Within HSE06-D3(BJ)//r2SCAN+rVV10, the etch step (*Si)SiCl3 + *Si-Cl → *Si-*Si + SiCl4(g), where the two that stay were already bonded before the step (SiCl4 leaving, with a neighbour's Cl; once the site has reacted with 2 Cl2; Ge in place of one of the site's Si neighbours) on Si(100)-(2×1):Cl with one Cl on each dimer atom (1.18 nm² cell) (remark: r2SCAN+rVV10 missed its lab check on desorption; a ligand bridges two atoms, which the equation doesn't show; includes the strain of a crowded layer; other bonds change too) is found to have an overall reaction energy to the desorbed products of -0.54 eV.

Within r2SCAN on r2SCAN+rVV10 geometries, a surface Ga atom (bonded to 2 As, and to O of the adsorbate; 0.8 Å below the adsorbate-free surface's top heavy atom) beside adsorbed atomic O on clean In₀.₅Ga₀.₅As(110) surface (coverage 0.69 per nm²) (remark: the alloy is an ordered stand-in; a bond of the surface opens) is found to have an atoms-in-molecules (AIM) charge on Ga in the ground state of 0.99 e and a q_Bader(Ga) with the core hole (hole charge included) of 1.00 e.

An In substitutional adjacent to a S substitutional in diamond-cubic germanium [Fd3̄m] (at the measured lattice, charge 0, spin 1/2, about C3v symmetry, nucleus: In with 3 Ge at 2.56 Å and 1 S at 2.65 Å, part of the defect, 4.03 Å from the atom with the most spin) was studied in DD-PBE0 on HSE06 geometries (remark: the cell is far too small for this state; sensitive to the k-mesh), where its ∫(ρ↑ − ρ↓) dV over the atom's Voronoi cell equals 0.008 electrons.

Fe at the Ga position adjacent to a F interstitial in wurtzite gallium(III) nitride (net spin 4 μB at charge 0 and 5 μB at charge -1) was studied in HISS (remark: the same atoms are lower as another defect; this method missed its lab check), where its (-1/0) level relative to the valence band maximum equals 0.90 eV and its (-1/0) level's depth below the conduction band minimum equals 3.16 eV.

N at the O position in bixbyite indium sesquioxide (net spin 1 μB at charge +2 and 0 μB at charge +1) was studied in DD-r2SCAN (remark: one charge is never the lowest (negative U); such values missed their lab check), where its energy released on relaxing charge state +2 from the equilibrium geometry of charge state +1 to its own equals 1.30 eV, its Huang–Rhys factor for lattice relaxation after the charge-state change +1 → +2, evaluated in charge state +2 equals 38, its ħω_eff, charge state q = +2, along the +2/+1 configuration coordinate equals 31 meV, its energy released on relaxing charge state +1 from the equilibrium geometry of charge state +2 to its own equals 1.43 eV, its Huang–Rhys factor for lattice relaxation after the charge-state change +2 → +1, evaluated in charge state +1 equals 38 and its ħω_eff, charge state q = +1, along the +2/+1 configuration coordinate equals 35 meV.

The reaction La-O-H* + Sn(NMe2)4 → La-O-Sn(NMe2)3* + HNMe2 (next cycle's ligand exchange; following O-H* + LaCp3 → O-La(C5H5)2* + CpH and then O-La(C5H5)2* + H2O → O-La(C5H5)(OH)* + CpH and then O-La(C5H5)(OH)* + H2O → O-La(OH)2* + CpH; the grafted La is bonded to two O and two OH of the surface) on α-cristobalite SiO₂(101) with a single-silanol surface concentration of 4.9 × 10¹⁴ cm⁻² (1.63 nm² cell) was studied in r2SCAN+rVV10 (remark: the reference surface relaxed to a lower form; the starting fragment isn't quite the equation's), where its TS bond length of the new H-N bond equals 1.29 angstrom, its TS bond length of the new Sn-O bond equals 3.40 angstrom, its saddle-point distance R(O···H) of the bond broken in the reaction equals 1.21 angstrom, its saddle-point distance R(Sn···N) of the bond broken in the reaction equals 2.12 angstrom and its transition-state ν_imag (lower bound) equals 355 cm^-1.

The Mn-Mn pair (Mn on Ru's site) in Ru [P63/mmc] (96-site supercell, 4.69 Å apart, on lattice sites 4.69 Å apart, sharing 2 host neighbours, antiparallel moments) was studied in RPBE on rescaled r2SCAN geometries (remark: the same calculation in r2SCAN missed its lab check on indium's pairs in Cu and Ag; the functionals find different magnetic states), where its binding energy E_b (positive values indicate an attractive interaction) equals 0.022 eV.

the reaction NiCp(NO)* → Ni(Cp)* + NO* on Ni/Si-terminated NiSi(111) precovered with 5.2 CH3 per nm² (1.16 nm² cell) was studied in rev-vdW-DF2 (remark: this method missed its lab check on clean surfaces' barriers; the layer rearranges into a higher form than its reference, and a lower one may exist; an adsorbed state may be short-lived), where its barrier height from the adsorbed reactant to the transition state equals 0.38 eV.

The band of the antisymmetric N-C stretch of CH3 bonded to N (mixed with the rock of CH3 bonded to N; the lower in wavenumber of 2 such; one mode per cell) at the reacting site before the step NMe2* + H* → HNMe2 (earlier: HNMe2 dissociates at a bond to H) on bare Ir(111) (1.0 nm² cell) was studied in r2SCAN+rVV10, where its mean bond length ⟨r⟩ of the stretching bonds equals 1.469 angstrom, its Cartesian IFC between the bonded atoms in the bond direction equals 17.6 eV/Å² and its weight of the assigned motion in the band equals 45 %.

Within r²SCAN, an O atom (bonded to 1 In and 2 Ga; 3.83 Å from the defect) at interstitial H (charge -1; as a hydroxyl; nearest metals In at 2.5 Å, In at 2.6 Å, In at 2.8 Å, In at 3.0 Å and In at 3.3 Å) in amorphous ternary oxide containing indium and gallium in a mole ratio of 3 to 1 (remark: such values missed their lab check; a learned potential made the glass; it may ionize in a larger cell; metals trap two of the electrons, and in HSE06 such forms are almost never as stable as charge +1) is found to have a C_Q(¹⁷O) of 5.14 MHz and an EFG asymmetry parameter η of 0.54.

Within B3LYP-D4/C-PCM with no outer waters, [Te(C₃H₃O₄)(OH)₃](aq) (seesaw, singlet, ligand bound by 1 carboxyl O, protonated at carboxyl O; ligand, in any protonation state: malonate) is found to have a harmonic frequency of the highest-energy normal mode of 3718 cm^-1.

the product complex for the gas-phase ligand-exchange reaction ReCl₅ + BH₃ → ReHCl₄ + BH₂Cl (triplet) was studied in ωB97X-D3(BJ), where its r(Re–Cl) of the scissile bond equals 3.78 angstrom, its bond order (Mayer) of the Re–Cl bond broken on going from reactants to products equals 0.04, its r(B–H) of the scissile bond equals 2.51 angstrom, its bond order (Mayer) of the B–H bond broken on going from reactants to products equals 0.00, its distance between the Re and H atoms that become bonded in the reaction equals 1.63 angstrom and its Re–H Mayer BO (bond made in the reaction) equals 0.91.

An In atom (bonded to 5 O; 3.82 Å from the defect) at an O vacancy holding one H (charge -1; as H on metal; the missing O was bonded to 3 In; nearest metals In at 2.0 Å, In at 2.1 Å, In at 2.3 Å, In at 3.1 Å and In at 3.3 Å) in amorphous In-Ga-Zn-O (In:Ga:Zn = 4:1:1) was studied in r²SCAN (remark: such values missed their lab check, which had only other elements; a learned potential made the glass; metals trap two of the electrons, and in HSE06 such forms are almost never as stable as charge +1; includes a lasting rearrangement of the glass), where its ¹¹⁵In nuclear quadrupole coupling constant (C_Q) equals 338 MHz and its EFG asymmetry parameter η equals 0.53.

Within r²SCAN, an O atom (bonded to 2 Ga and 1 Zn; 3.10 Å from the defect) (the lower in shift of 2 such) at interstitial H (charge +1; as a hydroxyl; nearest metals Zn at 2.4 Å, Ga at 2.4 Å, Ga at 2.6 Å, Zn at 2.6 Å and Ga at 2.8 Å) in amorphous Ga-Zn oxide (Ga:Zn = 2:1) (remark: not checked against measurements; a learned potential made the glass; includes a lasting rearrangement of the glass; without the cell's charged background, about 0.2 eV higher per unit of positive charge; with the core hole its sign may differ) is found to have an initial-state ΔBE(O 1s) vs. the O mean in the defect-free film of 0.03 eV and a defect-induced initial-state shift in the O 1s binding energy of the same atom of -0.13 eV.

Within r2SCAN+rVV10, sphalerite-type GaN with Mg and W occupying 6.25% and 2.08% of the cation sublattice, respectively (stress-free, one quasi-random Ga44Mg3WN48 cell) is found to have a mean Bader net atomic charge on gallium of 1.65 e, a mean Bader net atomic charge on magnesium of 1.69 e, a mean Bader net atomic charge on tungsten of 2.47 e and a mean Bader net atomic charge on nitrogen of -1.67 e.

the transition state of the gas-phase ligand exchange Ni(CH2CHCH2)Cp + SiCl(CH3)3 → NiCpCl + Si(CH2CHCH2)(CH3)3 (singlet path) was studied in ωB97X-D3(BJ), where its magnitude of ν_imag equals 107 cm^-1, its Ni–Si distance for the extra bond between the two reactants equals 2.38 angstrom, its bond order (Mayer) of the additional Ni···Si bonding interaction between the reactants equals 0.42 and its Hirshfeld charge of the first reactant fragment equals 0.18 e.

Within HSE06 on r2SCAN geometries, a Ga atom (bonded to 5 O; 3.23 Å from the defect) at an O vacancy with one H 3.0 Å away (charge -1; as H on metal; the missing O was bonded to 3 Ga; the metals nearest to the vacant site are Ga at 1.0 Å, Ga at 1.8 Å, Ga at 2.5 Å, Ga at 3.0 Å and Ga at 3.2 Å) in Ga₂O₃ with an amorphous structure (remark: such values missed their lab check; a learned potential made the glass; metals trap two of the electrons; includes a lasting rearrangement of the glass) is found to have a C_Q(⁷¹Ga) of -13.1 MHz.

the reaction Cu(acac)2(g) + 3 O3(g) → Cu(s) + 2 CH3C(O)CHO(g) + 2 CH2CO(g) + 3 O2(g) + H2O(g) (acac: acetylacetonate) was studied in optB88-vdW//rev-vdW-DF2 (remark: this method missed its lab check, putting depositions too far uphill), where its ΔE_elec of reaction equals -5.47 eV, its reaction free energy at 200 °C with each gas at 1 bar equals -9.06 eV, its reaction free energy at 300 °C with each gas at 1 bar equals -9.74 eV and its reaction free energy at 400 °C with each gas at 1 bar equals -10.42 eV.

An ordered monolayer of C6H6O (R-OH → RO* + H*, R = phenyl, H* on a surface anion) on clean (1̄11) surface of monoclinic ZrO₂ was studied in optB88-vdW on rev-vdW-DF2 geometries (remark: not checked against measurements; a small difference, which magnifies errors), where its energy change per molecule added on taking the packing density from 2.25 to 4.51 per nm² (negative if energy is released) equals -1.2 eV.

GaAs (F-43m) with Hg on 1.56% of the Ga sites (3.4×10²⁰ cm⁻³) (periodic array of neutral dopants, at the undoped r2SCAN lattice, no spin-orbit coupling) was studied in LAK on r2SCAN geometries (remark: the same calculation in HSE06 missed its lab check), where its absorption-edge blueshift equals 0.163 eV, its free-hole optical mass m_opt equals 0.460 m0 and its bare plasma energy equals 1.01 eV.

Within LC-ωPBE-D3(BJ)/SMD//B3LYP-D4, aqueous hydrolysis of the silicon–nitrogen bond by H2O in silicon nitride modeled as the Si(NH₂)₂(OH)-NHSiH₃ cluster (2 further explicit waters, in pure water, associative path) (remark: this method missed its lab check; ωB97M-V's Si-N barriers are far below those from measured etch rates) is found to have a maximum Gibbs energy rise from the reactants or any minimum to a later transition state at 25 °C of 58.2 kJ/mol and a log10 of the pseudo-first-order Eyring rate constant per bond in s⁻¹ at 25 °C in pure water of 2.6.

F_O in amorphous In-Ga-Zn-O (In:Ga:Zn = 2:2:1) (at an O site originally bonded to In at 2.05 Å, In at 2.13 Å, In at 2.16 Å) was studied in HSE06 (relaxed in HSE06) (remark: a learned potential made the glass; not checked against measurements; one site in one model; includes a lasting rearrangement of the glass), where its (-1/+1) level's depth below the conduction band minimum equals -0.21 eV.

the reaction HCOOH* → HCO* + OH* on Mo(110) precovered with 2.7 CH2CHCH2 per nm² (1.12 nm² cell) was studied in optB88-vdW//rev-vdW-DF2 (remark: the same calculation in rev-vdW-DF2 missed its lab check on clean surfaces' barriers), where its barrier height from the adsorbed reactant to the transition state equals 0.31 eV.

Nitrogen atoms inserted at random interstitial positions in cobalt metal (Co) [P6₃/mmc] (12.0 per 100 lattice sites, begun with parallel moments) was studied in PBEsol, where its g(E_F), electronic density of states per atom at the Fermi level equals 0.97 states/(eV atom).

Cu at the Ga position in cubic gallium(III) phosphide (charge -2, atom: P with 1 Cu at 2.27 Å and 3 Ga at 2.32 Å, 2.3 Å from the defect) was studied in PBEsol ΔSCF on r2SCAN geometries (remark: such values missed their lab check, which had only other elements; one k-point can split like atoms by about 0.3 eV), where its ΔE_B(P 2p) relative to the perfect crystal equals -0.96 eV.

Within r2SCAN+rVV10, Sn adatom on freestanding monolayer 1T-PtSe₂ (remark: depends on the cell's size; not checked against measurements) is found to have a charge-neutral formation energy, α-Sn reference of 1.30 eV.

the gas-phase protolysis PtH2(CH3)Cp + H2 → PtH3Cp + CH4 was studied in ωB97M-V//ωB97X-D3(BJ) (remark: this method missed its lab check on transition metals' reaction enthalpies), where its enthalpy of reaction at 298 K equals -86.5 kJ/mol, its reaction free energy ΔG at 100 °C and 1 bar equals -99.2 kJ/mol, its reaction free energy ΔG at 200 °C and 1 bar equals -102.2 kJ/mol, its reaction free energy ΔG at 300 °C and 1 bar equals -104.8 kJ/mol and its reaction free energy ΔG at 400 °C and 1 bar equals -107.1 kJ/mol.

perovskite CaTiO₃ with 1 Bi and 1 Na both substituting for Ca per 8 formula units (lowest arrangement found, stress-free, space group Pm) was studied in DD-PBE0 on r2SCAN+rVV10 geometries (remark: not checked against measurements), where its computed band gap equals 3.36 eV.

Ti at the Hf position adjacent to Zr at the Hf position in ferroelectric orthorhombic hafnium dioxide (charge +1, spin 1/2, about C1 symmetry, nucleus: Zr with 7 O at 2.01 to 2.51 Å, part of the defect, 4.68 Å from the atom with the most spin) was studied in HSE06 (remark: hardly checked against measurements for such a metal; a lower, rearranged state exists; the isotropic part is numerically unsure by about 3 MHz; the electron may be partly the host's own; the isotropic part lacks core polarization), where its ⁹¹Zr principal hyperfine coupling constant of smallest magnitude equals 1.23 MHz, its ⁹¹Zr principal hyperfine coupling constant of intermediate magnitude equals 1.29 MHz and its A(⁹¹Zr) principal value (largest in magnitude) equals -2.92 MHz.

Zn(C₂H₅)F on the (111) surface of platinum was studied in r2SCAN+rVV10//rev-vdW-DF2 (remark: the same calculation in rev-vdW-DF2 missed its lab check on binding energies), where its harmonic-oscillator adsorption free energy at 10 Pa, 200 °C equals -0.39 eV, its harmonic-oscillator adsorption free energy at 10 Pa, 300 °C equals -0.15 eV and its harmonic-oscillator adsorption free energy at 10 Pa, 400 °C equals 0.09 eV.

Within rev-vdW-DF2, the band of the skeletal bend at CH bonded to two C and Ru (the lower in wavenumber of 2 such; 2 modes per cell) at the reacting site after the step RuCp2 → Ru(C5H5)* + C5H5* on pristine Ta(110) (1.2 nm² cell) (remark: not checked against measurements; the product may have lower forms) is found to have an IR band intensity per simulation cell (electric field along the surface normal) of 0.0 km/mol.

Within PBE0-D3(BJ) on r2SCAN+rVV10 geometries, the reaction Si-H + HBr → Si-Br + H2 of one molecule with one Si-H bond in amorphous SiCN:H dielectric whose H atomic fraction is 21% (represented by Si₄₆N₃₂C₂₆H₂₈) (at one 1.49 Å bond picked for a low transition state, with the attacked Si bonded to 1 H and 3 C, and the leaving H to 1 Si) (remark: the glass is a bond-switching model; this glass's gap and easiest reactions may be those of defects) is found to have a computed E_g (Γ point, unreacted cell without the molecule) of 4.65 eV, a computed band gap E_g of the simulation cell (Γ point, pre-reactive complex) of 4.64 eV, a computed gamma-point energy gap of the simulation cell at the TS geometry of 4.31 eV and a computed HOMO–LUMO gap of the product cell at Γ of 4.62 eV.